Calculated properties

With HSE06 on r2SCAN geometries, we obtain for an O atom (bonded to 1 In, 1 Ga and 2 Zn; 3.06 Å from the defect) at an O vacancy (charge 0; the missing O was bonded to 3 In and 1 Zn; nearest metals In at 1.5 Å, Zn at 1.8 Å, In at 2.3 Å, In at 2.9 Å and Zn at 3.3 Å) in amorphous 5:1:6 indium-gallium-zinc oxide (remark: such values missed their lab check; a learned potential made the glass) a nuclear quadrupole coupling constant C_Q of ¹⁷O of 4.46 MHz. Calculations on randomly located silicon vacancy defects (V_Si) in Rh2 Si1 [No. 62] (19% of Si sites, equivalent to 6.2 per 100 total lattice sites) with PBEsol (remark: the perfect host distorts too) yield a typical spacing from one silicon atom to the closest other silicon atom of 3.31 angstrom, a typical separation of Si from its nearest Rh neighbour of 2.39 angstrom and a typical spacing from one rhodium atom to the closest other rhodium atom of 2.69 angstrom. With r2SCAN with semicore states, we obtain for an O atom (bonded to 4 In at 2.17 to 2.27 Å) in amorphous In-Ga-Zn oxide (In:Ga:Zn = 10:1:1) (defect-free, quenched sample 4) (remark: such values missed their lab check; a learned potential made the glass) a nuclear quadrupole coupling constant C_Q of ¹⁷O of 2.94 MHz. Calculations on a freestanding NW (wire axis ∥ [100], D = 0.75 nm) of molybdenum (Mo) [No. 229] (9 atoms/cell, 300 K, I ∥ wire axis) with r2SCAN (remark: not checked against measurements; magnetic here, unlike the bulk, perhaps spuriously; functionals differ widely on its moments; another spin state competes) yield a ballistic conductance of 10.9 G₀, a G_ballistic/A of 1.89 ×10¹⁵ S/m², a ballistic conductance per unit area relative to bulk of 1.53, a conductivity relative to bulk at the same constant relaxation time of 1.16 and a percentage of ballistic conductance carried by majority-spin electrons of 51 %.